Compound; Space group; Case; Method; Remark; Result
rutile TiO2; -; Pt_Ti defect, charge +1, spin 1/2, about C1 symmetry; HSE06; -; "total net spin on oxygen atoms 0.75 electrons; total net spin on platinum atoms 0.30 electrons; total net spin on titanium atoms -0.05 electrons"
tetragonal SrTiO3; I4/mcm; Os_Ti defect, charge +2, spin 1, about C1 symmetry; DD-PBE0 on HSE06 geometries; some of the distortion may be the host's own; "total net spin on oxygen atoms 0.73 electrons; total net spin on osmium atoms 1.21 electrons; total net spin on strontium atoms 0.02 electrons; total net spin on titanium atoms 0.04 electrons"